Computed values

Calculations on CoAl(110) on Ta-ended TaN(0001) (tungsten carbide structure) with r2SCAN+rVV10 yield a work of separation of 5.13 J/m², a work of adhesion (at most twice the metal's surface energy) of 5.13 J/m², a contact angle of 23.0 degrees and a spacing of 2.26 Å.

Calculations on an Al(100) (Fm3̄m)/BaO₂H₂(001) (P2₁/c) junction with r2SCAN+rVV10 (remark: this method failed a lab check: work of separation) yield a work of separation of 0.728 J/m².

With r2SCAN+rVV10, we obtain for a MoTe₂(0001) (P6₃/mmc)/As₂Te₃(001) (C2/m) junction a work of separation of 0.280 J/m², a shortest distance across of 3.41 Å and an interface dipole of -0.119 eV.

Calculations on a RhTe(101̄0) (P6₃/mmc)/Mg(101̄1) (P6₃/mmc) junction with r2SCAN+rVV10 yield a work of separation of 1.56 J/m², a shortest distance across of 2.63 Å and a contact potential of 0.930 eV.

With r2SCAN+rVV10, we obtain for P42/mnm MgF2(100) on Cmce Ba5Sb4(100) a work of separation of 0.768 J/m², a shortest distance across of 2.58 Å and an interface dipole of 0.163 eV.

With r2SCAN+rVV10, we obtain for a CaO(100) (Fm3̄m)/BAs(100) (F4̄3m) junction a work of separation of 1.59 J/m², a shortest distance across of 1.48 Å and an interface dipole of -3.34 eV.

With r2SCAN+rVV10, we obtain for Pbcm CaNb2O4(100) on I4/mcm SrS2(001), fit 2 a work of separation of 1.52 J/m², a shortest distance across of 2.62 Å and an interface dipole of -1.17 eV.

Calculations on Fd-3m SrPd2(111) on I-42d CuAlS2(103) with r2SCAN+rVV10 (remark: this method failed a lab check: work of separation) yield a work of separation of 1.73 J/m².

With r2SCAN+rVV10, we obtain for a Nd(0001) (P6₃/mmc)/Ta₂Ni(110) (I4/mcm) junction a work of separation of 3.36 J/m², a shortest distance across of 2.90 Å and a contact potential of -0.615 eV.

With r2SCAN+rVV10, we obtain for a Pt(111) (Fm3̄m)/Bi(011̄2) (R3̄m) junction a work of separation of 2.34 J/m², a shortest distance across of 2.70 Å and a contact potential of 1.85 eV.

Calculations on a BiCuS₂(100) (Pnma)/AgScSe₂(101̄4) (P3̄m1) junction, coincidence cell 2 with r2SCAN+rVV10 yield a work of separation of 0.802 J/m², a shortest distance across of 2.46 Å and an interface dipole of -0.661 eV.

With r2SCAN+rVV10, we obtain for a Pt(110) (Fm3̄m)/YSi₂(103) (I4₁/amd) junction, coincidence cell 4 a work of separation of 4.49 J/m², a shortest distance across of 2.28 Å and a contact potential of 1.16 eV.

With r2SCAN+rVV10, we obtain for an YGe₃(001) (Cmcm)/ScSb(100) (Fm3̄m) junction a work of separation of 1.11 J/m², a shortest distance across of 2.77 Å and a contact potential of -0.224 eV.

With r2SCAN+rVV10, we obtain for a HfSiS(001) (P4/nmm)/AlInP₂(001) (P4̄m2) [zincblende (100)] junction (remark: this method failed a lab check: work of separation) a work of separation of 0.362 J/m².

Calculations on Fm-3m LaSe(100) on I4/mmm Ba2ZrO4(001), fit 2 with r2SCAN+rVV10 (remark: this method failed a lab check: work of separation) yield a work of separation of 0.558 J/m².

With r2SCAN+rVV10, we obtain for a TiAlN₂(001) (P4/mmm) [rock salt (100)]/TiRu(110) (Pm3̄m) junction a work of separation of 3.60 J/m², a shortest distance across of 2.50 Å and a contact potential of -1.88 eV.

With r2SCAN+rVV10, we obtain for P63/mmc Zr(0001) on P4/mmm CoPt(001) a work of separation of 5.50 J/m², a shortest distance across of 2.69 Å and a contact potential of -0.780 eV.

Calculations on an Au(110) (Fm3̄m)/Ba₂ZnSb₂(011) (Ibam) junction, coincidence cell 4 with r2SCAN+rVV10 (remark: this method failed a lab check: work of separation) yield a work of separation of 1.72 J/m².

With r2SCAN+rVV10, we obtain for a LaLuO₃(100) (Pnma)/BAs(110) (F4̄3m) junction a work of separation of 1.53 J/m², a shortest distance across of 1.42 Å and an interface dipole of -2.21 eV.

With r2SCAN+rVV10, we obtain for an Au(110) (Fm3̄m)/HgCdO₂(111̄) (C2/m) junction (remark: this method failed a lab check: work of separation) a work of separation of 1.03 J/m².

Calculations on a TiAl₃(001) (I4/mmm)/Co(100) (Fm3̄m) junction with r2SCAN+rVV10 yield a work of separation of 4.25 J/m², a shortest distance across of 2.38 Å and a contact potential of -0.202 eV.

With r2SCAN+rVV10, we obtain for a Sr₃Ti₂O₇(001) (I4/mmm)/MgTe(112̄0) (P6₃mc) junction a work of separation of 0.661 J/m², a shortest distance across of 1.99 Å and an interface dipole of -3.50 eV.

With r2SCAN+rVV10, we obtain for an InGaN₂(100) (Pmc2₁) [wurtzite (11-20)]/Ge(110) (Fd3̄m) junction, coincidence cell 2 a work of separation of 1.59 J/m², a shortest distance across of 1.93 Å and an interface dipole of -0.585 eV.

Calculations on a BaTiO₃(112̄0) (R3m)/CaCN₂(112̄0) (R3̄m) junction with r2SCAN+rVV10 yield a work of separation of 1.20 J/m², a shortest distance across of 2.16 Å and an interface dipole of 0.577 eV.

With r2SCAN+rVV10, we obtain for an Ag(110) (Fm3̄m)/Ca₃PN(110) (Pm3̄m) junction (remark: this method failed a lab check: work of separation) a work of separation of 1.42 J/m².

With r2SCAN+rVV10, we obtain for a TmMg(110) (Pm3̄m)/ZnS(110) (F4̄3m) junction (remark: this method failed a lab check: work of separation) a work of separation of 2.03 J/m².

Calculations on a Ca₃WO₆(010) (P2₁/c)/CuInS₂(110) (I4̄2d) junction with r2SCAN+rVV10 yield a work of separation of 1.09 J/m², a shortest distance across of 1.98 Å and an interface dipole of -0.910 eV.

With r2SCAN+rVV10, we obtain for a NiSi₂(110) (Fm3̄m)/BaAg₂(112) (Imma) junction a work of separation of 1.55 J/m², a shortest distance across of 2.56 Å and a contact potential of 1.76 eV.

With r2SCAN+rVV10, we obtain for a BaCu₂O₂(001) (I4₁/amd)/ZnSe(100) (F4̄3m) junction a work of separation of 1.28 J/m², a shortest distance across of 1.91 Å and an interface dipole of -2.04 eV.

With r2SCAN+rVV10, we obtain for a MgTe₂(100) (Pa3̄)/RuGe(100) (P2₁3) junction a work of separation of 1.22 J/m², a shortest distance across of 2.57 Å and an interface dipole of 0.510 eV.

Calculations on a Sr₃Ti₂O₇(001) (I4/mmm)/FeAs₂(010) (Pnnm) junction with r2SCAN+rVV10 yield a work of separation of 0.464 J/m², a shortest distance across of 3.32 Å and an interface dipole of -1.11 eV.

With r2SCAN+rVV10, we obtain for an Al(111) (Fm3̄m)/CaSnO₃(0001) (R3̄) junction (remark: this method failed a lab check: work of separation) a work of separation of 0.492 J/m².